With PBEsol on r²SCAN geometries, we obtain for the I3 (T2) stacking fault on (0001) in hexagonal SiC (P6_3mc, no. 186) (remark: not checked against measurements) a fault energy per unit area of -50.0 mJ/m².

Calculations on the intrinsic stacking fault on (111) in cubic BAs (F-43m, no. 216) (with 10×10²⁰ free electrons per cm³) with PBEsol on r²SCAN geometries (remark: not checked against measurements) yield a fault energy per unit area of 46.0 mJ/m².

Calculations on the intrinsic stacking fault on (111) in cubic Si (Fd-3m, no. 227) with r²SCAN with an RPA correction yield a fault energy per unit area of 63.2 mJ/m².

Calculations on the intrinsic stacking fault on (111) in cubic AlAs (F-43m, no. 216) (with 2×10²⁰ free electrons per cm³) with LDA on r²SCAN geometries (remark: not checked against measurements) yield a fault energy per unit area of 25.2 mJ/m².

With DFT-r2SCAN, we obtain for the I1 stacking fault on (0001) in hexagonal Hf (P6_3/mmc, no. 194) (under 3% compressive strain along the plane's normal, counting the work against that constant stress) (remark: not checked against measurements) a fault energy per unit area of 237 mJ/m².

Calculations on the superlattice intrinsic stacking fault on (111) in Cu3Au (Pm-3m) (with a shift of 1/3[-1-12], under 2% compressive biaxial strain in the plane) with LDA on r²SCAN geometries (remark: the same calculation in r2SCAN missed its lab check) yield a fault energy per unit area of 48.2 mJ/m².

With PBEsol on r²SCAN geometries, we obtain for the antiphase boundary on (110) in ZnSe (F-43m) (after sliding sideways from the ideal structure, with 2×10²⁰ free holes per cm³) (remark: not checked against measurements) a fault energy per unit area of 1697 mJ/m².

Calculations on the inversion domain boundary of the type IDB* on (10-10) in hexagonal BeO (P6_3mc, no. 186) (under 2% tensile biaxial strain in the plane) with HSE06 on r²SCAN geometries (remark: not checked against measurements) yield a fault energy per unit area of 118 mJ/m².

Calculations on the coherent twin boundary on (111) in cubic Ge (Fd-3m, no. 227) (under 2% tensile biaxial strain in the plane) with LDA on r²SCAN geometries (remark: not checked against measurements) yield a fault energy per unit area of 41.4 mJ/m².

With DFT-r2SCAN, we obtain for the intrinsic (111) stacking fault in a random A1-type Ag0.833Zn0.167 solid solution (without segregation) (remark: this method missed its lab check) a fault energy of 7.5 mJ/m².

Calculations on the coherent twin boundary on (111) in cubic BN (F-43m, no. 216) (a rotation twin, under 3% compressive strain along the plane's normal, counting the work against that constant stress) with HSE06 on r²SCAN geometries (remark: not checked against measurements) yield a fault energy per unit area of 159 mJ/m².

Calculations on the coherent twin boundary on (111) in cubic Rh (Fm-3m, no. 225) (under 3% compressive strain along the plane's normal, counting the work against that constant stress) with DFT-r2SCAN (remark: not checked against measurements) yield a fault energy per unit area of 113 mJ/m².

With PBEsol on r²SCAN geometries, we obtain for the intrinsic stacking fault on (111) in cubic Ir (Fm-3m, no. 225) (under 2% compressive biaxial strain in the plane) (remark: not checked against measurements) a fault energy per unit area of 401 mJ/m².

With DFT-r2SCAN, we obtain for the intrinsic stacking fault on (111) in cubic InSb (F-43m, no. 216) (under 2% compressive biaxial strain in the plane) (remark: not checked against measurements) a fault energy per unit area of 27.1 mJ/m².

Calculations on the superlattice extrinsic stacking fault on (111) in cubic Cu3Pt (Pm-3m, no. 221) (with a shift of 1/3[-1-12] on each of two neighbouring planes) with PBEsol on r²SCAN geometries (remark: the same calculation in r2SCAN missed its lab check) yield a fault energy per unit area of 90.8 mJ/m².

Calculations on the I1 stacking fault on (0001) in hexagonal ZnS (P6_3mc, no. 186) with HSE06 on r²SCAN geometries (remark: not checked against measurements) yield a fault energy per unit area of -3.6 mJ/m².

Calculations on the intrinsic (111) stacking fault in a random A1-type Ag0.833Mg0.167 solid solution (without segregation) with RPBE on r²SCAN geometries (remark: the same calculation in r2SCAN missed its lab check) yield a fault energy of 6.0 mJ/m².

Calculations on the I2 stacking fault on (0001) in hexagonal Os (P6_3/mmc, no. 194) (under 3% compressive strain along the plane's normal, counting the work against that constant stress) with PBEsol on r²SCAN geometries (remark: not checked against measurements) yield a fault energy per unit area of 1003 mJ/m².

With DFT-r2SCAN, we obtain for the intrinsic stacking fault on (111) in cubic InAs (F-43m, no. 216) (in a short supercell) (remark: this method missed its lab check on alloys) a fault energy per unit area of 28.4 mJ/m².

With DFT-r2SCAN, we obtain for the intrinsic stacking fault on (111) in a random zinc-blende Ga0.5Al0.5Sb alloy (without segregation) (remark: this method missed its lab check) a fault energy of 36.7 mJ/m².

With RPBE on r²SCAN geometries, we obtain for the intrinsic stacking fault on (111) in a random fcc Ag0.917In0.083 alloy (without segregation) (remark: the same calculation in r2SCAN missed its lab check) a fault energy of 3.8 mJ/m².

With DFT-r2SCAN, we obtain for the intrinsic (111) stacking fault in a random A1-type Ag0.917Zn0.083 solid solution (without segregation) (remark: this method missed its lab check) a fault energy of 12.2 mJ/m².

With PBEsol on r²SCAN geometries, we obtain for the inclusion of four hexagonally stacked layers on (111) in cubic BeTe (F-43m, no. 216) (both faces together) (remark: not checked against measurements) a fault energy per unit area of 37.4 mJ/m².

Calculations on the intrinsic stacking fault on (111) in cubic C (Fd-3m, no. 227) (under 3% compressive strain along the plane's normal, counting the work against that constant stress) with PBEsol on r²SCAN geometries (remark: not checked against measurements) yield a fault energy per unit area of 498 mJ/m².

With RPBE on r²SCAN geometries, we obtain for the intrinsic stacking fault on (111) in cubic Pd (Fm-3m, no. 225) a fault energy per unit area of 129 mJ/m².

Calculations on the I1 stacking fault on (0001) in hexagonal GaN (P6_3mc, no. 186) (under 3% compressive strain along the plane's normal, counting the work against that constant stress) with HSE06 on r²SCAN geometries (remark: not checked against measurements) yield a fault energy per unit area of 45.0 mJ/m².

With HSE06 on r²SCAN geometries, we obtain for the coherent twin boundary on (111) in ZnTe (F-43m) (a rotation twin, under 3% tensile strain along the plane's normal, counting the work against that constant stress) (remark: not checked against measurements) a fault energy per unit area of 6.0 mJ/m².

With HSE06 on r²SCAN geometries, we obtain for the intrinsic (111) fault in a sphalerite-structure CdTe0.667Se0.333 random alloy (without segregation) (remark: the same calculation in r2SCAN missed its lab check) a fault energy of 6.2 mJ/m².

Calculations on the twin lamella three spacings thick on (111) in cubic GaP (F-43m, no. 216) (both faces together) with HSE06 on r²SCAN geometries (remark: not checked against measurements) yield a fault energy per unit area of 35.1 mJ/m².

Calculations on the extrinsic stacking fault on (0001) in hexagonal Re (P6_3/mmc, no. 194) with LDA on r²SCAN geometries (remark: not checked against measurements) yield a fault energy per unit area of 399 mJ/m².

With PBEsol on r²SCAN geometries, we obtain for the antiphase boundary on (110) in cubic IrAl (Pm-3m, no. 221) (with a shift of 1/2[1-11], after sliding sideways from the ideal structure, under 2% tensile biaxial strain in the plane) (remark: the same calculation in r2SCAN missed its lab check) a fault energy per unit area of 589 mJ/m².

Calculations on the coherent twin boundary on (111) in AlSb (F-43m) (a rotation twin, under 3% compressive strain along the plane's normal, counting the work against that constant stress) with HSE06 on r²SCAN geometries (remark: not checked against measurements) yield a fault energy per unit area of 17.7 mJ/m².